Computed values

Q: What does PBEsol give for CdHfN2 in I41/amd, No. 141?
A: The bulk modulus is 187 GPa.

Task: estimate the PBEsol result for hR24-WB3 in R-3m.
Answer: energy of formation -0.33 eV per atom